Computed values

Within r2SCAN+rVV10, glassy S-Ge-Sb (37 at.% Ge and 24 at.% Sb, balance S) (remark: a learned potential made the glass) is found to have a density of 4.37 g/cm³. A B_i center in glassy ZrSiO4 was studied in hybrid DFT (HSE06) (remark: this method missed its lab check; a learned potential made the glass), where its standard deviation over sites of the vertical level above valence band (charge +2 to +3) equals 0.84 eV and its standard deviation over sites of the vertical level above valence band (charge +1 to +2) equals 0.39 eV.